PBE+D3 run on GdPt2 (space group Fd-3m) finished: μ_spin(Gd) = 6.94 μB
revPBE+D3 run on β-plumbic oxide finished: heat of formation = -0.79 eV/atom; vs observed: formation enthalpy -277 kJ/mol, or -0.957 eV/atom (tetragonal)